## La5Bi4S [Immm]
r2SCAN+rVV10 results
bulk elastic modulus: 57 GPa

## Sr2Mg [I4/mmm]
r²SCAN results
bulk elastic modulus: 16 GPa